Relaxed structures from a DFT study of interstitial H near the interface of Al2O3 on Ge(001)

They can include metastable forms and reference structures, such as a clean host or a free molecule. Learned potentials proposed many of the starting structures, and made any amorphous part.

A periodic cell (Al52Ge96H5O90, charge +1), relaxed in HSE06:
243
Lattice="11.3521 0 0 0 11.3521 0 0.9681 0.4424 29.8057" pbc="T T T"
O 8.53 8.745 0.083
Ge 5.003 10.566 0.423
Ge 2.055 1.961 0.519
Ge 4.384 4.235 0.478
Ge 7.462 1.426 0.667
Ge 10.594 4.885 0.726
Ge 1.072 6.551 0.804
Ge 7.465 7.454 0.815
Ge 9.876 9.713 0.858
Ge 3.345 0.322 1.886
Ge 5.968 2.94 1.906
Ge 0.303 3.047 1.916
Ge 3.075 5.75 1.948
Ge 5.834 8.802 1.97
Ge 8.845 5.863 2.089
Ge 0.237 8.483 2.064
Ge 8.773 0.077 2.168
Ge 1.753 10.133 3.205
Ge 4.468 7.264 3.322
Ge 10.282 1.567 3.372
Ge 7.334 4.418 3.353
Ge 4.629 1.604 3.489
Ge 1.759 4.321 3.458
Ge 7.336 10.014 3.525
Ge 10.184 7.241 3.609
Ge 3.083 8.699 4.744
Ge 0.36 0.145 4.76
Ge 8.798 2.988 4.762
Ge 5.935 5.865 4.766
Ge 5.978 0.14 4.891
Ge 3.161 2.958 4.893
Ge 0.313 5.759 4.856
Ge 8.769 8.66 4.959
Ge 7.41 1.579 6.248
Ge 4.561 4.44 6.241
Ge 10.211 4.374 6.237
Ge 1.696 7.264 6.214
Ge 4.522 10.059 6.228
Ge 10.252 10.119 6.236
Ge 1.73 1.531 6.269
Ge 7.343 7.211 6.292
Ge 0.278 2.965 7.649
Ge 3.136 5.865 7.634
Ge 3.142 0.114 7.671
Ge 8.821 0.162 7.661
Ge 5.981 3.006 7.651
Ge 8.805 5.795 7.663
Ge 0.272 8.655 7.651
Ge 5.935 8.664 7.671
Ge 1.692 4.439 9.037
Ge 4.572 1.548 9.071
Ge 10.207 1.584 9.083
Ge 7.405 4.388 9.087
Ge 10.204 7.236 9.095
Ge 4.534 7.252 9.089
Ge 1.714 10.053 9.054
Ge 7.384 10.083 9.08
Ge 3.132 3.007 10.43
Ge 11.615 11.455 10.423
Ge 6.021 0.184 10.531
Ge 8.798 2.977 10.526
Ge 5.991 5.833 10.455
Ge 11.646 5.829 10.521
Ge 3.086 8.638 10.493
Ge 8.781 8.653 10.522
Ge 1.459 1.76 11.747
Ge 4.573 4.405 11.826
Ge 4.567 10.034 11.838
Ge 10.23 4.383 11.933
Ge 10.225 10.109 11.891
Ge 7.452 1.563 12.015
Ge 7.36 7.207 11.951
Ge 1.701 7.262 11.969
H 2.384 0.838 12.805
Ge 5.951 3.038 13.303
Ge 3.182 5.78 13.256
Ge 8.829 5.795 13.334
Ge 5.895 8.645 13.312
Ge 11.636 8.758 13.344
Ge 8.961 11.519 13.418
Ge 11.499 2.919 13.475
Ge 3.398 11.182 13.65
Ge 1.814 4.309 14.635
Ge 7.377 10.085 14.602
Ge 10.206 7.31 14.7
Ge 4.722 1.526 14.805
Ge 7.456 4.329 14.781
Ge 4.48 7.197 14.767
Ge 1.62 10.089 14.989
Ge 10.121 1.622 15.163
Ge 11.772 5.868 15.846
Ge 6.518 0.483 16.02
Ge 6.272 6.06 16.008
Ge 8.563 8.573 16.046
Ge 3.1 2.789 16.125
Ge 2.778 8.307 16.198
Ge 7.923 2.506 16.408
Ge 0.574 0.45 16.587
O 7.475 7.239 16.665
O 1.512 7.02 16.842
H 11.039 5.173 17.006
O 1.77 1.906 17.093
O 6.378 3.141 17.378
O 9.095 9.506 17.386
H 6.012 11.525 17.419
O 3.604 9.103 17.47
O 3.581 3.548 17.648
O 5.793 5.847 17.728
O 8.709 2.344 18.064
O 11.71 10.99 18.083
O 6.477 9.14 18.204
Al 5.253 4.225 18.415
Al 1.838 3.15 18.597
Al 0.992 6.739 18.616
Al 6.6 7.347 18.573
Al 4.788 9.165 18.705
O 1.692 5.075 18.818
Al 7.05 2.398 18.993
O 11.409 3.052 18.991
Al 8.363 9.358 19.002
O 5.804 1.233 19.189
O 1.266 8.321 19.166
O 10.752 6.189 19.338
O 8.149 7.565 19.389
Al 11.701 9.771 19.39
Al 9.867 2.215 19.56
O 5.063 7.669 19.589
O 6.588 3.93 19.734
O 4.363 4.773 19.834
O 10.071 9.147 19.834
O 4.458 10.387 19.931
Al 11.196 4.566 20.051
O 7.716 10.64 20.055
O 2.496 3.002 20.235
Al 6.033 11.273 20.224
Al 2.71 4.915 20.349
Al 9.791 7.422 20.339
O 8.112 1.878 20.352
O 10.266 0.688 20.561
O 9.766 3.725 20.694
O 1.362 10.685 20.696
Al 5.621 4.416 21.15
O 2.95 6.569 21.088
Al 3.101 10.467 21.098
O 1.063 4.954 21.287
Al 4.527 7.488 21.282
Al 8.546 11.65 21.362
Al 8.406 3.104 21.623
Al 11.623 0.429 21.659
O 5.653 6.115 21.702
O 11.164 7.357 21.72
O 8.774 6.967 21.821
Al 2.727 2.378 21.884
Al 1.394 6.599 21.937
O 3.455 0.643 22.017
O 3.516 8.981 22.009
O 6.267 11.512 21.991
O 4.562 3.291 22.067
O 6.243 8.497 22.115
O 0.972 1.882 22.326
O 7.256 4.203 22.333
Al 7.072 6.965 22.29
O 8.814 1.656 22.579
O 8.5 10.323 22.68
Al 4.912 0.588 23.064
Al 10.036 7.088 23.061
Al 6.763 9.85 23.117
O 11.277 10.873 23.157
O 2.578 3.235 23.503
O 1.708 6.689 23.595
Al 4.298 3.444 23.817
Al 3.857 9.056 23.766
O 5.116 10.365 23.866
O 7.393 6.424 23.955
Al 9.764 10.234 23.97
Al 0.898 2.68 24.054
Al 7.108 4.572 24.098
O 10.38 5.772 24.233
O 10.006 8.443 24.177
O 4.83 1.813 24.315
Al 8.869 1.821 24.295
O 10.297 2.881 24.423
O 4.433 7.582 24.384
O 5.302 4.759 24.527
O 7.373 2.75 24.556
O 2.592 10.009 24.641
Al 1.049 10.899 24.564
Al 12.122 5.911 24.732
O 7.133 9.1 24.838
O 9.031 11.549 24.989
O 1.316 1.22 25.052
O 0.87 4.226 25.183
Al 9.933 4.382 25.389
Al 4.897 6.328 25.438
Al 7.637 7.45 25.375
O 11.217 10.052 25.582
O 8.155 4.694 25.665
Al 10.716 8.244 25.937
Al 5.176 1.453 26.058
O 12.018 6.973 26.142
O 6.58 11.715 26.173
Al 7.306 3.218 26.311
Al 6.416 9.961 26.268
O 9.042 7.624 26.406
Al 3.243 10.14 26.365
O 3.717 0.573 26.465
O 6.334 6.871 26.473
O 2.754 3.088 26.674
O 3.762 5.869 26.72
Al 8.397 11.656 26.719
Al 2.115 1.431 26.752
O 5.671 2.954 26.818
O 8.524 2.126 26.876
Al 0.904 3.827 26.957
O 10.446 4.042 27.046
O 2.757 8.502 26.968
O 4.875 9.597 26.958
O 1.688 10.963 27.221
Al 2.141 6.831 27.267
O 7.909 9.948 27.319
Al 11.258 10.56 27.429
O 11.929 2.154 27.483
Al 3.439 4.35 27.619
O 9.976 11.727 27.578
O 10.701 8.897 27.65
Al 10.134 2.26 27.752
O 1.762 5.084 27.867
Al 8.973 8.653 27.929
Al 6.386 6.822 28.279
Al 3.879 8.612 28.431
O 6.236 5.195 28.891
O 7.995 7.46 28.901
H 5.532 10.515 28.877
O 2.586 1.354 29.009
O 2.547 7.318 28.972
Al 2.13 11.032 28.985
O 5.245 7.79 29.073
H 10.973 5.039 29.164
O 11.768 10.777 29.296
O 9.581 2.592 29.41
O 3.946 3.771 29.375
O 3.291 9.916 29.455
O 7.291 0.748 29.69

A periodic cell (Al52Ge96H5O90, net moment 1 μB), relaxed in HSE06:
243
Lattice="11.3521 0 0 0 11.3521 0 0.9681 0.4424 29.8057" pbc="T T T"
O 8.526 8.752 0.074
Ge 5.002 10.575 0.429
Ge 2.048 1.968 0.516
Ge 4.381 4.242 0.479
Ge 7.459 1.434 0.671
Ge 10.592 4.896 0.732
Ge 1.071 6.561 0.807
Ge 7.462 7.462 0.816
Ge 9.872 9.719 0.858
Ge 3.337 0.335 1.882
Ge 5.964 2.95 1.908
Ge 0.298 3.054 1.918
Ge 3.071 5.757 1.952
Ge 5.834 8.812 1.974
Ge 8.841 5.873 2.091
Ge 0.233 8.492 2.067
Ge 8.771 0.084 2.17
Ge 1.746 10.151 3.203
Ge 4.464 7.274 3.325
Ge 10.277 1.576 3.376
Ge 7.329 4.43 3.355
Ge 4.619 1.614 3.487
Ge 1.753 4.329 3.462
Ge 7.333 10.023 3.53
Ge 10.178 7.25 3.613
Ge 3.078 8.717 4.737
Ge 0.354 0.157 4.767
Ge 8.79 2.999 4.765
Ge 5.93 5.875 4.771
Ge 5.968 0.151 4.889
Ge 3.156 2.969 4.899
Ge 0.309 5.772 4.862
Ge 8.766 8.669 4.966
Ge 7.393 1.592 6.244
Ge 10.206 4.383 6.241
Ge 4.554 4.454 6.247
Ge 1.692 7.292 6.207
Ge 4.517 10.069 6.233
Ge 10.244 10.133 6.244
Ge 1.725 1.542 6.277
Ge 7.338 7.221 6.3
Ge 3.126 5.893 7.622
Ge 3.138 0.122 7.679
Ge 8.803 0.18 7.655
Ge 0.271 2.977 7.657
Ge 5.97 3.015 7.659
Ge 8.801 5.803 7.671
Ge 0.27 8.672 7.656
Ge 5.931 8.674 7.681
Ge 1.694 4.47 9.022
Ge 4.555 1.566 9.084
Ge 10.192 1.585 9.077
Ge 7.399 4.395 9.094
Ge 10.203 7.249 9.097
Ge 4.528 7.26 9.096
Ge 1.704 10.071 9.07
Ge 7.378 10.098 9.088
Ge 3.095 3.031 10.413
Ge 11.612 11.498 10.421
Ge 6.002 0.187 10.545
Ge 8.796 2.981 10.528
Ge 5.987 5.84 10.464
Ge 11.643 5.837 10.52
Ge 3.087 8.654 10.503
Ge 8.784 8.665 10.523
Ge 1.483 1.763 11.755
Ge 4.564 4.396 11.819
Ge 10.233 4.384 11.934
Ge 4.562 10.034 11.873
Ge 10.242 10.123 11.883
Ge 7.447 1.567 12.017
Ge 7.37 7.212 11.954
Ge 1.7 7.266 11.972
H 2.419 0.82 12.764
Ge 5.929 3.02 13.313
Ge 3.182 5.777 13.257
Ge 8.824 5.79 13.317
Ge 5.898 8.639 13.31
Ge 11.504 2.919 13.437
Ge 11.641 8.765 13.354
Ge 8.964 11.517 13.413
Ge 3.416 11.136 13.694
Ge 1.811 4.295 14.627
Ge 7.377 10.086 14.6
Ge 10.206 7.297 14.691
Ge 4.729 1.481 14.822
Ge 7.452 4.322 14.771
Ge 4.477 7.205 14.762
Ge 1.651 10.072 15
Ge 10.142 1.629 15.145
Ge 11.76 5.843 15.84
Ge 6.547 0.493 16.025
Ge 6.266 6.055 15.996
Ge 8.566 8.564 16.035
Ge 3.108 2.773 16.118
Ge 2.768 8.286 16.208
Ge 7.962 2.501 16.395
Ge 0.585 0.431 16.575
O 7.467 7.237 16.669
O 1.492 6.988 16.855
H 11.019 5.142 16.994
O 1.777 1.894 17.097
O 6.389 3.139 17.386
O 9.098 9.486 17.387
H 6.072 11.492 17.421
O 3.59 9.059 17.502
O 3.579 3.544 17.647
O 5.789 5.84 17.723
O 8.723 2.349 18.07
O 11.706 10.985 18.084
O 6.482 9.136 18.211
Al 5.258 4.216 18.406
Al 1.848 3.134 18.587
Al 0.982 6.727 18.61
Al 6.608 7.335 18.554
Al 4.793 9.151 18.709
O 1.681 5.062 18.832
Al 7.056 2.401 18.984
O 11.42 3.037 18.996
Al 8.356 9.35 18.996
O 5.795 1.255 19.218
O 1.252 8.304 19.183
O 10.747 6.177 19.343
O 8.149 7.556 19.391
Al 11.696 9.763 19.381
Al 9.873 2.21 19.551
O 5.077 7.658 19.594
O 6.604 3.935 19.74
O 4.368 4.762 19.833
O 10.066 9.143 19.839
O 4.463 10.38 19.932
Al 11.211 4.554 20.046
O 7.715 10.638 20.053
O 2.501 2.992 20.235
Al 6.033 11.275 20.221
O 8.117 1.871 20.347
Al 2.713 4.905 20.347
Al 9.789 7.415 20.334
O 10.27 0.682 20.562
O 9.775 3.718 20.693
O 1.365 10.678 20.694
Al 5.623 4.411 21.143
O 2.955 6.558 21.09
Al 3.103 10.46 21.092
O 1.067 4.943 21.297
Al 4.529 7.477 21.278
Al 8.553 11.648 21.352
Al 8.406 3.103 21.609
Al 11.629 0.423 21.655
O 5.652 6.107 21.711
O 11.166 7.352 21.721
O 8.775 6.963 21.822
Al 2.731 2.371 21.881
Al 1.396 6.592 21.933
O 3.455 0.635 22.017
O 3.518 8.975 22.008
O 6.265 11.499 21.995
O 4.569 3.284 22.068
O 6.245 8.491 22.12
O 0.977 1.874 22.328
O 7.265 4.201 22.336
Al 7.073 6.96 22.289
O 8.812 1.656 22.574
O 8.503 10.322 22.677
Al 4.911 0.581 23.064
Al 10.038 7.087 23.058
Al 6.764 9.852 23.109
O 11.279 10.872 23.157
O 2.582 3.229 23.503
O 1.709 6.688 23.593
Al 4.303 3.44 23.814
Al 3.858 9.052 23.764
O 5.115 10.36 23.87
O 7.394 6.422 23.956
Al 9.765 10.234 23.966
Al 0.902 2.677 24.051
Al 7.111 4.569 24.096
O 10.38 5.771 24.234
O 10.007 8.442 24.176
O 4.832 1.808 24.313
Al 8.869 1.82 24.287
O 10.298 2.878 24.421
O 4.431 7.579 24.388
O 5.304 4.755 24.529
O 7.374 2.747 24.557
O 2.592 10.009 24.639
Al 1.05 10.9 24.564
Al 12.122 5.911 24.729
O 7.137 9.101 24.835
O 9.033 11.549 24.986
O 1.318 1.22 25.055
O 0.871 4.225 25.179
Al 9.933 4.379 25.385
Al 4.899 6.325 25.439
Al 7.638 7.451 25.374
O 11.218 10.052 25.582
O 8.156 4.69 25.664
Al 10.715 8.245 25.936
Al 5.178 1.451 26.055
O 12.018 6.974 26.139
O 6.582 11.714 26.17
Al 7.307 3.216 26.31
Al 6.418 9.96 26.264
O 9.042 7.625 26.406
Al 3.244 10.141 26.363
O 3.718 0.574 26.464
O 6.336 6.87 26.471
O 2.753 3.091 26.675
O 3.762 5.869 26.72
Al 8.398 11.656 26.716
Al 2.117 1.433 26.759
O 5.673 2.95 26.816
O 8.523 2.124 26.879
Al 0.903 3.827 26.954
O 10.446 4.042 27.041
O 2.757 8.503 26.963
O 4.876 9.597 26.951
O 1.689 10.964 27.22
Al 2.14 6.833 27.266
O 7.911 9.949 27.316
Al 11.26 10.56 27.429
O 11.927 2.156 27.482
Al 3.435 4.354 27.622
O 10.703 8.896 27.648
O 9.978 11.727 27.575
Al 10.133 2.261 27.754
O 1.757 5.088 27.861
Al 8.976 8.656 27.933
Al 6.387 6.823 28.278
Al 3.878 8.612 28.428
O 6.232 5.197 28.887
O 7.994 7.462 28.9
H 5.534 10.521 28.883
O 2.586 1.359 28.999
O 2.545 7.321 28.97
Al 2.129 11.036 28.986
O 5.244 7.792 29.064
H 10.976 5.055 29.167
O 11.768 10.78 29.293
O 9.579 2.594 29.408
O 3.941 3.778 29.37
O 3.292 9.919 29.446
O 7.289 0.757 29.687

A periodic cell (Al52Ge96H5O90, net moment 1 μB), relaxed in HSE06:
243
Lattice="11.3521 0 0 0 11.3521 0 0.9681 0.4424 29.8057" pbc="T T T"
O 8.534 8.748 0.077
Ge 5.022 10.56 0.437
Ge 2.066 1.963 0.519
Ge 4.394 4.237 0.469
Ge 7.473 1.426 0.671
Ge 10.613 4.88 0.74
Ge 1.086 6.553 0.802
Ge 7.476 7.453 0.815
Ge 9.884 9.712 0.856
Ge 3.361 0.321 1.887
Ge 5.981 2.944 1.902
Ge 0.326 3.045 1.931
Ge 3.093 5.753 1.944
Ge 5.858 8.803 1.987
Ge 8.862 5.863 2.093
Ge 0.253 8.485 2.06
Ge 8.793 0.079 2.17
Ge 1.773 10.127 3.211
Ge 4.49 7.258 3.329
Ge 10.308 1.559 3.381
Ge 7.356 4.412 3.357
Ge 4.657 1.601 3.488
Ge 1.79 4.32 3.463
Ge 7.368 10.013 3.534
Ge 10.209 7.238 3.612
Ge 0.388 0.139 4.771
Ge 8.826 2.983 4.769
Ge 5.959 5.857 4.773
Ge 3.107 8.691 4.753
Ge 6.014 0.143 4.897
Ge 3.193 2.953 4.897
Ge 0.344 5.758 4.86
Ge 8.801 8.658 4.967
Ge 10.251 4.364 6.241
Ge 1.728 7.251 6.231
Ge 4.552 10.062 6.224
Ge 10.286 10.11 6.249
Ge 1.768 1.522 6.275
Ge 7.453 1.571 6.266
Ge 4.593 4.43 6.252
Ge 7.374 7.205 6.292
Ge 8.877 0.163 7.687
Ge 0.321 2.956 7.657
Ge 6.016 2.996 7.662
Ge 3.162 5.839 7.655
Ge 8.845 5.789 7.658
Ge 0.311 8.652 7.664
Ge 5.966 8.665 7.661
Ge 3.182 11.459 7.682
Ge 4.601 1.552 9.088
Ge 10.297 1.559 9.114
Ge 1.74 4.398 9.076
Ge 7.458 4.377 9.083
Ge 10.242 7.222 9.097
Ge 4.569 7.251 9.076
Ge 1.752 10.049 9.07
Ge 7.414 10.078 9.076
Ge 6.042 5.846 10.423
Ge 6.036 0.161 10.53
Ge 3.141 2.945 10.496
Ge 8.865 2.963 10.513
Ge 11.682 5.809 10.524
Ge 3.133 8.631 10.494
Ge 8.818 8.653 10.508
Ge 0.394 11.49 10.488
Ge 4.628 4.415 11.772
Ge 10.29 10.1 11.847
Ge 10.299 4.341 11.946
Ge 7.39 7.216 11.938
Ge 4.543 10.071 11.866
Ge 1.752 1.529 12.005
Ge 7.514 1.539 11.974
Ge 1.73 7.25 11.968
Ge 6.082 3.099 13.211
Ge 3.236 5.768 13.233
Ge 8.869 5.783 13.307
Ge 5.908 8.666 13.289
Ge 11.625 8.723 13.34
Ge 3.141 11.369 13.403
Ge 9.041 11.517 13.373
Ge 11.606 2.857 13.451
H 5.084 2.229 14.06
Ge 7.45 10.082 14.528
Ge 1.903 4.266 14.618
Ge 4.473 7.239 14.743
Ge 10.227 7.263 14.695
Ge 7.468 4.387 14.766
Ge 1.592 10.136 14.904
Ge 10.125 1.66 15.135
Ge 4.301 0.746 15.432
Ge 11.835 5.834 15.813
Ge 6.634 0.467 15.982
Ge 6.242 6.091 15.987
Ge 8.58 8.555 16.02
Ge 3.092 2.699 16.179
Ge 2.749 8.363 16.152
Ge 7.898 2.571 16.376
Ge 11.882 0.457 16.57
O 7.451 7.259 16.659
O 1.503 7.045 16.818
H 11.101 5.138 16.977
O 1.648 1.974 17.123
O 6.346 3.162 17.364
O 9.078 9.486 17.376
H 6.613 11.314 17.411
O 3.569 9.091 17.471
O 3.551 3.537 17.675
O 5.767 5.857 17.712
O 8.676 2.376 18.044
O 11.676 10.989 18.069
O 6.447 9.147 18.206
Al 5.211 4.235 18.401
Al 1.782 3.18 18.592
Al 0.957 6.755 18.579
Al 6.575 7.351 18.554
Al 4.756 9.168 18.695
O 1.665 5.102 18.808
Al 7.01 2.409 18.962
O 11.36 3.092 19.012
Al 8.326 9.366 18.981
O 5.756 1.258 19.176
O 1.225 8.325 19.17
O 10.716 6.21 19.324
O 8.116 7.574 19.387
Al 11.666 9.78 19.371
Al 9.823 2.246 19.545
O 5.037 7.674 19.583
O 6.555 3.938 19.73
O 4.332 4.797 19.83
O 10.033 9.167 19.832
O 4.426 10.394 19.919
O 7.684 10.655 20.036
Al 11.143 4.596 20.056
O 2.453 3.031 20.234
Al 5.998 11.291 20.196
O 8.075 1.889 20.328
Al 2.674 4.937 20.334
Al 9.758 7.441 20.326
O 10.234 0.715 20.553
O 9.709 3.757 20.694
O 1.331 10.698 20.685
Al 5.583 4.431 21.136
O 2.922 6.584 21.087
Al 3.07 10.48 21.082
O 1.022 4.981 21.28
Al 4.497 7.497 21.268
Al 8.515 11.666 21.337
Al 11.594 0.445 21.642
Al 8.348 3.118 21.599
O 5.621 6.127 21.703
O 11.131 7.382 21.712
O 8.745 6.977 21.815
Al 2.699 2.396 21.871
Al 1.361 6.624 21.922
O 3.424 0.656 22.005
O 3.489 8.996 22
O 6.235 11.521 21.971
O 4.532 3.3 22.058
O 6.217 8.508 22.112
O 0.945 1.893 22.319
O 7.213 4.215 22.333
Al 7.043 6.975 22.283
O 8.765 1.674 22.561
O 8.473 10.341 22.665
Al 4.884 0.601 23.045
Al 10.008 7.103 23.051
Al 6.737 9.868 23.099
O 11.251 10.889 23.145
O 2.552 3.248 23.496
O 1.673 6.714 23.582
Al 4.273 3.456 23.806
Al 3.837 9.069 23.754
O 5.093 10.381 23.854
Al 0.873 2.69 24.041
O 7.367 6.436 23.95
Al 9.737 10.249 23.953
Al 7.082 4.583 24.095
O 10.354 5.787 24.227
O 9.978 8.458 24.168
O 4.81 1.825 24.3
Al 8.843 1.834 24.273
O 10.273 2.89 24.411
O 4.409 7.598 24.383
O 5.277 4.77 24.522
Al 1.027 10.911 24.549
O 7.352 2.761 24.557
O 2.571 10.022 24.63
Al 12.098 5.926 24.72
O 7.114 9.117 24.827
O 1.296 1.232 25.041
O 9.012 11.565 24.977
O 0.845 4.239 25.17
Al 9.914 4.391 25.379
Al 4.88 6.342 25.432
Al 7.619 7.468 25.365
O 11.203 10.062 25.573
O 8.136 4.704 25.66
Al 10.697 8.258 25.927
Al 5.161 1.465 26.042
O 11.999 6.984 26.135
O 6.565 11.728 26.164
Al 7.29 3.229 26.311
Al 6.401 9.975 26.259
O 3.702 0.586 26.45
O 9.023 7.638 26.398
Al 3.226 10.151 26.354
O 6.32 6.885 26.464
Al 2.101 1.444 26.737
O 2.74 3.101 26.659
O 3.749 5.878 26.714
Al 8.383 11.67 26.71
O 5.652 2.965 26.809
O 8.502 2.137 26.885
Al 0.888 3.839 26.946
O 4.859 9.608 26.944
O 10.429 4.049 27.035
O 2.74 8.512 26.957
O 1.676 10.978 27.211
Al 2.127 6.841 27.26
O 7.896 9.962 27.31
Al 11.249 10.57 27.421
O 11.917 2.166 27.472
Al 3.427 4.358 27.612
O 10.687 8.908 27.639
O 9.968 11.738 27.561
Al 10.123 2.269 27.747
O 1.748 5.094 27.854
Al 8.961 8.666 27.926
Al 6.381 6.831 28.271
Al 3.869 8.621 28.418
O 6.241 5.201 28.878
O 7.989 7.471 28.898
H 5.551 10.494 28.897
O 2.577 1.367 29.005
O 2.541 7.325 28.963
Al 2.122 11.046 28.976
O 5.234 7.796 29.055
H 10.992 5.025 29.181
O 11.761 10.782 29.284
O 9.586 2.592 29.407
O 3.947 3.779 29.363
O 3.284 9.929 29.435
O 7.306 0.743 29.691
